At the r2SCAN with a full core hole level, an O atom (of a hydroxyl; neighbours Zn at 2.00 Å (which has 4 O), In at 2.16 Å (5 O), In at 2.60 Å (6 O); H at 0.977 Å; 0.98 Å from the defect) at interstitial H (charge +1; as a hydroxyl; nearest metals Zn at 2.3 Å, In at 2.5 Å, Zn at 2.8 Å, In at 2.9 Å and Zn at 3.1 Å) in InGaZnO$_4$ quenched into the amorphous state at 270 K ps⁻¹ (broadened by 1 eV, energy scale aligned to the experimental peak of ZnO) (remark: such values missed their lab check; a learned potential made the glass) shows an oxygen K-edge photoabsorption onset (defined by σ reaching 0.25 Mb) of 533.37 eV, a centroid energy of the O K-edge absorption spectrum between 528 and 548 eV of 539.17 eV, an O K-edge XAS peak position (1st of 2 peaks) of 535.8 eV and an O K-edge photoabsorption peak location (no. 2 of 2) of 539.3 eV. According to r2SCAN with a full core hole, an O atom (neighbours Ga at 1.82 Å (which has 4 O), Ga at 1.93 Å (5 O), In at 2.20 Å (5 O)) in amorphous oxide of In and Ga in the atomic ratio 1:1 (defect-free quenched configuration #2, spectral broadening 1 eV, measured ZnO peak used as the energy calibration standard) (remark: such values missed their lab check; a learned potential made the glass) has an oxygen K-edge photoabsorption onset (defined by σ reaching 0.25 Mb) of 532.35 eV, a centroid energy of the O K-edge absorption spectrum between 528 and 548 eV of 538.85 eV, an O K-edge XAS peak position (1st of 4 peaks) of 533.9 eV, an O K-edge photoabsorption peak location (no. 2 of 4) of 535.0 eV, an energy of the 3rd of 4 peaks in the O K-edge XAS spectrum of 540.2 eV and a photon energy of the 4th of 4 absorption maxima at the oxygen K edge of 545.5 eV. According to r2SCAN with half a core hole, an O atom (of a hydroxyl; neighbours Zn at 1.94 Å (which has 4 O), Zn at 1.98 Å (4 O), Zn at 2.16 Å (4 O); H at 0.998 Å; 1.0 Å from the defect) at interstitial H (charge +1; as a hydroxyl; nearest metals Zn at 2.2 Å, Zn at 2.4 Å, Ga at 2.4 Å, Zn at 2.5 Å and Zn at 2.5 Å) in amorphous In-Ga-Zn oxide (In:Ga:Zn = 1:3:2) (1 eV broadening, energy scale calibrated to ZnO's measured peak) (remark: such values missed their lab check; a learned potential made the glass) has an oxygen K-edge photoabsorption onset (defined by σ reaching 0.25 Mb) of 534.09 eV, a centroid energy of the O K-edge absorption spectrum between 528 and 548 eV of 540.62 eV, an O K-edge XAS peak position (1st of 2 peaks) of 536.7 eV and an O K-edge photoabsorption peak location (no. 2 of 2) of 542.2 eV. According to LAK with a full core hole on r2SCAN geometries, an O atom (neighbours Ga at 1.85 Å (which has 5 O), Zn at 1.97 Å (4 O), Zn at 2.02 Å (4 O), In at 2.25 Å (4 O); 2.87 Å from the defect) at an O vacancy (charge 0; the missing O was bonded to 2 In and 1 Ga; nearest metals In at 1.5 Å, In at 1.6 Å, Ga at 2.9 Å, Ga at 3.1 Å and In at 3.4 Å) in amorphous In-Ga-Zn oxide (In:Ga:Zn = 3:1:2) (1 eV broadening, energy scale calibrated to ZnO's measured peak) (remark: such values missed their lab check; a learned potential made the glass; it may ionize in a larger cell; includes a lasting rearrangement of the glass) has an oxygen K-edge photoabsorption onset (defined by σ reaching 0.25 Mb) of 531.86 eV, a centroid energy of the O K-edge absorption spectrum between 528 and 548 eV of 538.98 eV, an O K-edge XAS peak position (1st of 3 peaks) of 535.0 eV, an O K-edge photoabsorption peak location (no. 2 of 3) of 540.2 eV and an energy of the 3rd of 3 peaks in the O K-edge XAS spectrum of 543.3 eV. According to r2SCAN with a full core hole, an O atom (neighbours Ga at 1.84 Å (which has 5 O), In at 2.10 Å (5 O), In at 2.11 Å (5 O)) in amorphous In-Ga-Zn oxide (In:Ga:Zn = 5:1:3) (defect-free, quenched sample 4, 1 eV broadening, energy scale calibrated to ZnO's measured peak) (remark: such values missed their lab check; a learned potential made the glass) has an oxygen K-edge photoabsorption onset (defined by σ reaching 0.25 Mb) of 531.90 eV, a centroid energy of the O K-edge absorption spectrum between 528 and 548 eV of 538.45 eV, an O K-edge XAS peak position (1st of 3 peaks) of 534.9 eV, an O K-edge photoabsorption peak location (no. 2 of 3) of 536.5 eV and an energy of the 3rd of 3 peaks in the O K-edge XAS spectrum of 538.0 eV. At the LAK with a full core hole on r2SCAN geometries level, an O atom (neighbours Ga at 1.87 Å (which has 4 O), Ga at 1.88 Å (4 O), Zn at 2.16 Å (5 O); 1.51 Å from the defect) at an O vacancy (charge +2; the missing O was bonded to 2 In, 1 Ga and 1 Zn; nearest metals Zn at 1.9 Å, Ga at 2.0 Å, In at 2.4 Å, In at 2.6 Å and Ga at 3.3 Å) in amorphous In-Ga-Zn oxide (In:Ga:Zn = 2:1:2) (1 eV broadening, energy scale calibrated to ZnO's measured peak) (remark: such values missed their lab check; a learned potential made the glass) shows an oxygen K-edge photoabsorption onset (defined by σ reaching 0.25 Mb) of 531.98 eV, a centroid energy of the O K-edge absorption spectrum between 528 and 548 eV of 538.36 eV, an O K-edge XAS peak position (1st of 3 peaks) of 534.5 eV, an O K-edge photoabsorption peak location (no. 2 of 3) of 539.4 eV and an energy of the 3rd of 3 peaks in the O K-edge XAS spectrum of 541.1 eV. According to LAK with a full core hole on r2SCAN geometries, an O atom (neighbours In at 2.06 Å (which has 4 O), In at 2.21 Å (4 O), In at 2.24 Å (5 O); 2.84 Å from the defect) at an O vacancy (charge 0; the missing O was bonded to 3 In; nearest metals In at 1.7 Å, In at 2.0 Å, In at 2.6 Å, In at 3.8 Å and In at 3.8 Å) in In$_2$O$_3$ in the amorphous state (broadened by 1 eV, energy scale aligned to the experimental peak of ZnO) (remark: such values missed their lab check; a learned potential made the glass; it may ionize in a larger cell) has an oxygen K-edge photoabsorption onset (defined by σ reaching 0.25 Mb) of 530.27 eV, a centroid energy of the O K-edge absorption spectrum between 528 and 548 eV of 538.08 eV, an O K-edge XAS peak position (1st of 6 peaks) of 531.6 eV, an O K-edge photoabsorption peak location (no. 2 of 6) of 535.3 eV, an energy of the 3rd of 6 peaks in the O K-edge XAS spectrum of 536.9 eV and a photon energy of the 4th of 6 absorption maxima at the oxygen K edge of 539.7 eV. At the r2SCAN with a full core hole level, an O atom (neighbours Ga at 1.82 Å (which has 4 O), Ga at 1.89 Å (5 O), In at 2.09 Å (5 O); 2.66 Å from the defect) at an O vacancy (charge 0; the missing O was bonded to 1 In, 2 Ga and 1 Zn; nearest metals Ga at 1.6 Å, In at 1.7 Å, Ga at 2.5 Å, Zn at 2.6 Å and In at 3.8 Å) in amorphous In-Ga-Zn oxide (In:Ga:Zn = 1:2:1) (1 eV broadening, energy scale calibrated to ZnO's measured peak) (remark: such values missed their lab check; a learned potential made the glass) shows an oxygen K-edge photoabsorption onset (defined by σ reaching 0.25 Mb) of 532.30 eV, a centroid energy of the O K-edge absorption spectrum between 528 and 548 eV of 538.82 eV, an O K-edge XAS peak position (1st of 2 peaks) of 534.2 eV and an O K-edge photoabsorption peak location (no. 2 of 2) of 540.1 eV. According to r2SCAN with half a core hole, an O atom (neighbours Ga at 1.96 Å (which has 4 O), Zn at 2.01 Å (4 O), In at 2.05 Å (4 O); 1.81 Å from the defect) at an O vacancy (charge +2; the missing O was bonded to 3 In and 1 Ga; nearest metals Ga at 1.6 Å, In at 2.1 Å, In at 2.5 Å, In at 2.8 Å and In at 3.3 Å) in a-In–Ga–Zn–O with cation ratio In:Ga:Zn = 4:1:1 (broadened by 1 eV, energy scale aligned to the experimental peak of ZnO) (remark: such values missed their lab check; a learned potential made the glass) has an oxygen K-edge photoabsorption onset (defined by σ reaching 0.25 Mb) of 531.15 eV, a centroid energy of the O K-edge absorption spectrum between 528 and 548 eV of 538.68 eV, an O K-edge XAS peak position (1st of 4 peaks) of 534.8 eV, an O K-edge photoabsorption peak location (no. 2 of 4) of 538.4 eV, an energy of the 3rd of 4 peaks in the O K-edge XAS spectrum of 542.2 eV and a photon energy of the 4th of 4 absorption maxima at the oxygen K edge of 545.9 eV. At the r2SCAN with a full core hole level, an O atom (neighbours Ga at 1.91 Å (which has 3 O), Zn at 1.96 Å (4 O), Zn at 2.02 Å (4 O), Zn at 2.05 Å (4 O); 2.48 Å from the defect) at an O vacancy (charge 0; the missing O was bonded to 1 In, 1 Ga and 2 Zn; nearest metals Ga at 1.5 Å, In at 2.0 Å, Zn at 2.1 Å, Zn at 2.8 Å and Zn at 2.9 Å) in amorphous In-Ga-Zn oxide (In:Ga:Zn = 5:1:6) (1 eV broadening, energy scale calibrated to ZnO's measured peak) (remark: such values missed their lab check; a learned potential made the glass) shows an oxygen K-edge photoabsorption onset (defined by σ reaching 0.25 Mb) of 532.59 eV, a centroid energy of the O K-edge absorption spectrum between 528 and 548 eV of 538.56 eV, an O K-edge XAS peak position (1st of 2 peaks) of 536.1 eV and an O K-edge photoabsorption peak location (no. 2 of 2) of 543.6 eV. According to LAK with a full core hole on r2SCAN geometries, an O atom (neighbours Zn at 1.98 Å (which has 4 O), Zn at 1.98 Å (4 O), Zn at 2.04 Å (5 O), In at 2.27 Å (6 O)) in a-In–Ga–Zn–O with cation ratio In:Ga:Zn = 1:1:4 (defect-free quenched configuration #4, spectral broadening 1 eV, measured ZnO peak used as the energy calibration standard) (remark: such values missed their lab check; a learned potential made the glass) has an oxygen K-edge photoabsorption onset (defined by σ reaching 0.25 Mb) of 531.68 eV, a centroid energy of the O K-edge absorption spectrum between 528 and 548 eV of 538.42 eV, an O K-edge XAS peak position (1st of 3 peaks) of 534.2 eV, an O K-edge photoabsorption peak location (no. 2 of 3) of 538.0 eV and an energy of the 3rd of 3 peaks in the O K-edge XAS spectrum of 541.2 eV. According to LAK with a full core hole on r2SCAN geometries, an O atom (neighbours Ga at 1.84 Å (which has 4 O), Zn at 2.06 Å (5 O), Zn at 2.08 Å (5 O), Zn at 2.15 Å (4 O)) in a-In–Ga–Zn–O with cation ratio In:Ga:Zn = 1:1:2 (defect-free quenched configuration #3, spectral broadening 1 eV, measured ZnO peak used as the energy calibration standard) (remark: such values missed their lab check; a learned potential made the glass) has an oxygen K-edge photoabsorption onset (defined by σ reaching 0.25 Mb) of 532.02 eV, a centroid energy of the O K-edge absorption spectrum between 528 and 548 eV of 538.28 eV, an O K-edge XAS peak position (1st of 2 peaks) of 535.8 eV and an O K-edge photoabsorption peak location (no. 2 of 2) of 540.3 eV. At the r2SCAN with a full core hole level, an O atom (neighbours Ga at 1.82 Å (which has 4 O), In at 2.06 Å (5 O), In at 2.15 Å (5 O)) in a-In–Ga–Zn–O with cation ratio In:Ga:Zn = 4:2:3 (defect-free quenched configuration #4, spectral broadening 1 eV, measured ZnO peak used as the energy calibration standard) (remark: such values missed their lab check; a learned potential made the glass) shows an oxygen K-edge photoabsorption onset (defined by σ reaching 0.25 Mb) of 531.78 eV, a centroid energy of the O K-edge absorption spectrum between 528 and 548 eV of 538.83 eV, an O K-edge XAS peak position (1st of 3 peaks) of 533.2 eV, an O K-edge photoabsorption peak location (no. 2 of 3) of 538.2 eV and an energy of the 3rd of 3 peaks in the O K-edge XAS spectrum of 541.8 eV. At the LAK with a full core hole on r2SCAN geometries level, an O atom (neighbours Ga at 1.84 Å (which has 4 O), Zn at 2.04 Å (4 O), Zn at 2.06 Å (4 O), In at 2.20 Å (6 O); 3.68 Å from the defect) at an O vacancy (charge +2; the missing O was bonded to 2 In, 1 Ga and 1 Zn; nearest metals In at 2.0 Å, Zn at 2.2 Å, Ga at 2.3 Å, In at 2.7 Å and Zn at 3.3 Å) in amorphous In-Ga-Zn oxide (In:Ga:Zn = 1:3:6) (1 eV broadening, energy scale calibrated to ZnO's measured peak) (remark: such values missed their lab check; a learned potential made the glass; includes a lasting rearrangement of the glass) shows an oxygen K-edge photoabsorption onset (defined by σ reaching 0.25 Mb) of 532.43 eV, a centroid energy of the O K-edge absorption spectrum between 528 and 548 eV of 538.61 eV, an O K-edge XAS peak position (1st of 3 peaks) of 534.4 eV, an O K-edge photoabsorption peak location (no. 2 of 3) of 537.4 eV and an energy of the 3rd of 3 peaks in the O K-edge XAS spectrum of 542.5 eV. According to LAK with a full core hole on r2SCAN geometries, an O atom (of a hydroxyl; neighbours In at 2.16 Å (which has 5 O), In at 2.22 Å (6 O); H at 0.980 Å; 0.98 Å from the defect) at interstitial H (charge +1; as a hydroxyl; nearest metals Zn at 2.5 Å, In at 2.6 Å, In at 2.7 Å, In at 2.9 Å and In at 3.2 Å) in amorphous In-Ga-Zn oxide (In:Ga:Zn = 2:1:1) (1 eV broadening, energy scale calibrated to ZnO's measured peak) (remark: such values missed their lab check; a learned potential made the glass) has an oxygen K-edge photoabsorption onset (defined by σ reaching 0.25 Mb) of 533.26 eV, a centroid energy of the O K-edge absorption spectrum between 528 and 548 eV of 538.94 eV, an O K-edge XAS peak position (1st of 3 peaks) of 535.7 eV, an O K-edge photoabsorption peak location (no. 2 of 3) of 541.3 eV and an energy of the 3rd of 3 peaks in the O K-edge XAS spectrum of 545.8 eV. At the LAK with a full core hole on r2SCAN geometries level, an O atom (neighbours Zn at 1.91 Å (which has 5 O), Zn at 1.99 Å (4 O), Zn at 2.05 Å (4 O), In at 2.11 Å (5 O)) in amorphous oxide of In and Zn in the atomic ratio 1:3 (defect-free quenched configuration #4, spectral broadening 1 eV, measured ZnO peak used as the energy calibration standard) (remark: such values missed their lab check; a learned potential made the glass) shows an oxygen K-edge photoabsorption onset (defined by σ reaching 0.25 Mb) of 531.61 eV, a centroid energy of the O K-edge absorption spectrum between 528 and 548 eV of 538.74 eV, an O K-edge XAS peak position (1st of 3 peaks) of 534.2 eV, an O K-edge photoabsorption peak location (no. 2 of 3) of 536.3 eV and an energy of the 3rd of 3 peaks in the O K-edge XAS spectrum of 539.6 eV. At the r2SCAN with a full core hole level, an O atom (neighbours In at 2.07 Å (which has 6 O), In at 2.15 Å (6 O), In at 2.26 Å (6 O)) in amorphous oxide of In and Ga in the atomic ratio 3:1 (defect-free quenched configuration #2, spectral broadening 1 eV, measured ZnO peak used as the energy calibration standard) (remark: such values missed their lab check; a learned potential made the glass) shows an oxygen K-edge photoabsorption onset (defined by σ reaching 0.25 Mb) of 531.11 eV, a centroid energy of the O K-edge absorption spectrum between 528 and 548 eV of 538.02 eV, an O K-edge XAS peak position (1st of 3 peaks) of 533.0 eV, an O K-edge photoabsorption peak location (no. 2 of 3) of 537.6 eV and an energy of the 3rd of 3 peaks in the O K-edge XAS spectrum of 544.4 eV. According to r2SCAN with a full core hole, an O atom (neighbours In at 2.07 Å (which has 5 O), In at 2.10 Å (6 O), In at 2.13 Å (6 O); 2.88 Å from the defect) at an O vacancy (charge 0; the missing O was bonded to 3 In; nearest metals In at 1.9 Å, In at 2.0 Å, In at 2.3 Å, In at 3.5 Å and In at 3.8 Å) in a-In–Ga–Zn–O with cation ratio In:Ga:Zn = 10:1:1 (broadened by 1 eV, energy scale aligned to the experimental peak of ZnO) (remark: such values missed their lab check; a learned potential made the glass; it may ionize in a larger cell) has an oxygen K-edge photoabsorption onset (defined by σ reaching 0.25 Mb) of 530.85 eV, a centroid energy of the O K-edge absorption spectrum between 528 and 548 eV of 538.02 eV, an O K-edge XAS peak position (1st of 2 peaks) of 533.5 eV and an O K-edge photoabsorption peak location (no. 2 of 2) of 539.3 eV.